DFT results

1. V_P-F complex near the interface of Al2O3 on In-terminated InP(001), 2.0 Å into the InP from interface 1, the upper cation-terminated (001) face of InP against Al2O3: HISS (remark: one site in one model; one charge is only metastable; includes a wider rearrangement of the stack; its depth differs with its charge; the same calculation in HSE06 missed its lab check) Et − Ev (0/-1), InP 2.22 eV, Et − Ev (0/-2), InP 2.11 eV
2. interstitial H near the interface of HfO2 on In-terminated InP(001), 4.5 Å into the InP from interface 2, the lower cation-terminated (001) face of InP against HfO2, bonded to 1 H at charge +1, bonded to 1 In at charge -1: HISS (remark: one site in one model; one charge is only metastable; the defect moves or rebonds away from this site; its depth differs with its charge; the same calculation in HSE06 missed its lab check) Et − Ev (+1/0), InP 3.35 eV, Et − Ev (+1/-1), InP 2.30 eV
3. a Ga vacancy near the interface of pseudomorphic In0.5Ga0.5As on InP(001), 5.2 Å into the In0.5Ga0.5As from interface 1, at a site bonded to 4 As: HSE06 (remark: one site in one model; one charge is only metastable; the defect moves or rebonds away from this site; not converged with the cell's size; this method missed its lab check) Et − Ev (+2/+1), InP -0.05 eV, depth of the (+2/+1) level below the InP conduction band minimum 1.37 eV, Et − Ev (+1/0), In0.5Ga0.5As 0.93 eV, depth of the (+1/0) level below the In0.5Ga0.5As conduction band minimum -0.42 eV, Et − Ev (+1/0), InP 1.40 eV, depth of the (+1/0) level below the InP conduction band minimum -0.08 eV